crystal, symmetry, functional, result, lab value
Fe3Co4Si, I4/mmm, r2SCAN meta-GGA, mass per unit volume 7.97 g/cm^3; decomposition energy (negative if stable) 13 meV/atom; cohesive energy per atom 5.00 eV per atom; total DOS at the Fermi energy 0.23 per eV per atom, -
chalcopyrite CuBSe2, I-42d, rev-vdW-DF2, mass per unit volume 5.64 g/cm^3; decomposition energy (negative if stable) 41 meV/atom, -
Be2Pb2AsP3, C2, r²SCAN+rVV10, mass per unit volume 5.85 g/cm^3; decomposition energy (negative if stable) 181 meV/atom; cohesive energy per atom 3.55 eV per atom, -
Y2B3, Cmcm, r2SCAN meta-GGA, mass per unit volume 4.82 g/cm^3; decomposition energy (negative if stable) 42 meV/atom; cohesive energy per atom 5.89 eV per atom; total DOS at the Fermi energy 0.31 per eV per atom, -
ErFe2B2, I4/mmm, r2SCAN meta-GGA, mass per unit volume 8.80 g/cm^3; decomposition energy (negative if stable) 46 meV/atom; total DOS at the Fermi energy 0.29 per eV per atom, -
Gd4Mo4O11, Pbam, r2SCAN meta-GGA, mass per unit volume 8.02 g/cm^3; decomposition energy (negative if stable) -43 meV/atom; cohesive energy per atom 6.57 eV per atom, -
Pt8Au, P-3m1, r²SCAN+rVV10, mass per unit volume 21.14 g/cm^3; decomposition energy (negative if stable) 14 meV/atom; cohesive energy per atom 5.85 eV per atom; total DOS at the Fermi energy 1.48 per eV per atom, -
TiNb2C3, C2/m, r2SCAN meta-GGA, mass per unit volume 6.85 g/cm^3; decomposition energy (negative if stable) -2 meV/atom; cohesive energy per atom 7.51 eV per atom; total DOS at the Fermi energy 0.31 per eV per atom, -
PtSi3P2, P1, r2SCAN meta-GGA, mass per unit volume 5.51 g/cm^3; decomposition energy (negative if stable) -61 meV/atom; cohesive energy per atom 4.87 eV per atom, -
HfO2, Pca21, r²SCAN+rVV10, mass per unit volume 10.56 g/cm^3; decomposition energy (negative if stable) 15 meV/atom; cohesive energy per atom 7.98 eV per atom, "HfO2 (phase not stated): cohesive energy 7.815 eV per atom (heats of formation); HfO2 (tetragonal, P42/nmc): density 10010 kg/m³, or 10.01 g/cm³"
Pa2Co6C, Fm-3m, r2SCAN meta-GGA, mass per unit volume 12.23 g/cm^3; decomposition energy (negative if stable) 77 meV/atom; cohesive energy per atom 5.55 eV per atom; total DOS at the Fermi energy 0.28 per eV per atom, -
Ti2ZnB2, Cmmm, r2SCAN meta-GGA, mass per unit volume 5.45 g/cm^3; decomposition energy (negative if stable) 8 meV/atom; cohesive energy per atom 5.42 eV per atom; total DOS at the Fermi energy 0.28 per eV per atom, -
Cu2In3, P-3m1, DFT (PBEsol), mass per unit volume 8.27 g/cm^3; decomposition energy (negative if stable) 75 meV/atom; total DOS at the Fermi energy 0.37 per eV per atom, -
monticellite (CaMgSiO4), -, r2SCAN meta-GGA, mass per unit volume 3.06 g/cm^3; decomposition energy (negative if stable) -14 meV/atom; cohesive energy per atom 6.05 eV per atom, "density 3.2 g/cm³ (monticellite, natural mineral, specific gravity)"
Cs2Sn2O3, Pnma, r²SCAN+rVV10, mass per unit volume 4.99 g/cm^3; decomposition energy (negative if stable) -51 meV/atom; cohesive energy per atom 4.06 eV per atom, density 4.84 g/cm³ (orthorhombic)
wurtzite BeO, -, r2SCAN meta-GGA, mass per unit volume 3.02 g/cm^3; decomposition energy (negative if stable) -2959 meV/atom; cohesive energy per atom 6.28 eV per atom, "density 3 g/cm³ (alpha, hexagonal), cohesive energy 6.07 eV per atom (hexagonal, atomization enthalpy at 298 K, thermochemical cycle)"
Cu2HgSnSe2S2, C2, r2SCAN meta-GGA, mass per unit volume 6.05 g/cm^3; decomposition energy (negative if stable) 20 meV/atom; cohesive energy per atom 3.17 eV per atom; total DOS at the Fermi energy 0.01 per eV per atom, -
Sc2CoCuSn2, P3m1, r2SCAN meta-GGA, mass per unit volume 6.60 g/cm^3; decomposition energy (negative if stable) 41 meV/atom; cohesive energy per atom 4.37 eV per atom; total DOS at the Fermi energy 0.46 per eV per atom, -
GdCo12B6, R-3m, r2SCAN meta-GGA, mass per unit volume 8.29 g/cm^3; decomposition energy (negative if stable) 13 meV/atom; cohesive energy per atom 5.40 eV per atom; total DOS at the Fermi energy 0.58 per eV per atom, -
Mg2In7, P-31m, r2SCAN meta-GGA, mass per unit volume 6.33 g/cm^3; decomposition energy (negative if stable) 33 meV/atom; cohesive energy per atom 2.29 eV per atom; total DOS at the Fermi energy 0.41 per eV per atom, -
NaAu3O4, Pm-3n, r²SCANh, mass per unit volume 10.92 g/cm^3; decomposition energy (negative if stable) 70 meV/atom, -
alpha-Co2SiO4, -, r2SCAN meta-GGA, mass per unit volume 4.77 g/cm^3; decomposition energy (negative if stable) 47 meV/atom; cohesive energy per atom 5.54 eV per atom, "density 4.706 g/cm³ (olivine, single crystal, 298 K)"
B2 FeCo, -, r2SCAN meta-GGA, mass per unit volume 8.36 g/cm^3; decomposition energy (negative if stable) -22 meV/atom; cohesive energy per atom 4.90 eV per atom; total DOS at the Fermi energy 0.32 per eV per atom, density 8.2 g/cm³ (wairauite)
Sc2SbP, P63/mmc, r²SCAN+rVV10, mass per unit volume 4.62 g/cm^3; decomposition energy (negative if stable) 23 meV/atom; cohesive energy per atom 5.09 eV per atom; total DOS at the Fermi energy 0.24 per eV per atom, -
FeB2, Pnma, DFT (PBEsol), mass per unit volume 6.10 g/cm^3; decomposition energy (negative if stable) -69 meV/atom, -
HgGa4Sb4Te, Cm, r²SCAN+rVV10, mass per unit volume 6.14 g/cm^3; decomposition energy (negative if stable) 15 meV/atom; cohesive energy per atom 2.85 eV per atom, -
TaMo, Cmmm, r2SCAN meta-GGA, mass per unit volume 13.77 g/cm^3; decomposition energy (negative if stable) 94 meV/atom; cohesive energy per atom 6.90 eV per atom; total DOS at the Fermi energy 0.70 per eV per atom, -
Zr4Cu3, I4/mmm, r2SCAN meta-GGA, mass per unit volume 7.23 g/cm^3; decomposition energy (negative if stable) 38 meV/atom; cohesive energy per atom 5.03 eV per atom; total DOS at the Fermi energy 0.68 per eV per atom, -
La2Fe2Si2N, C2/m, r2SCAN meta-GGA, mass per unit volume 6.00 g/cm^3; decomposition energy (negative if stable) 73 meV/atom; cohesive energy per atom 5.23 eV per atom; total DOS at the Fermi energy 0.38 per eV per atom, -
PaRu2, Cmmm, r2SCAN meta-GGA, mass per unit volume 13.74 g/cm^3; decomposition energy (negative if stable) 42 meV/atom; cohesive energy per atom 6.76 eV per atom; total DOS at the Fermi energy 0.91 per eV per atom, -
rock-salt CaO, -, r²SCAN+rVV10, mass per unit volume 3.42 g/cm^3; decomposition energy (negative if stable) -979 meV/atom; cohesive energy per atom 5.81 eV per atom, "density 3.35 g/cm³ (halite, calculated from molar volume), cohesive energy 1062.1 kJ/mol (atomization enthalpy from thermochemical formation enthalpies)"
HfCuAu, P4/nmm, r2SCAN meta-GGA, mass per unit volume 14.49 g/cm^3; decomposition energy (negative if stable) 102 meV/atom; cohesive energy per atom 4.89 eV per atom; total DOS at the Fermi energy 0.34 per eV per atom, -